According to transition-state theory on rev-vdW-DF2//r²SCAN+rVV10, the reaction Ru(dmbd)(CO)3 → Ru(dmbd)(CO)2* + CO* (Ru(dmbd)(CO)3 = tricarbonyl(2,3-dimethylbutadiene)ruthenium) at a full inhibitor layer of butanethiol (bound by BuSH → C4H9S* + ½ H2; 5.7 per nm²) on bare ruthenium(0001) (in-plane cell area 1.57 nm², pressure of the gas 10 Pa) (remark: not checked against measurements; from a constrained structure, not a true saddle; other bonds change too; the inhibitors move aside, over an unknown barrier; the top may be a constrained point on the way into the layer; with estimated vibrations) has an Arrhenius activation energy of the reaction from the adsorbed state at 250 °C of 4.15 eV, a common logarithm of the forward reaction rate coefficient (per second, from the adsorbed state) at 250 °C of -28.3 and a log10 of the reaction probability at 250 °C of -44.0.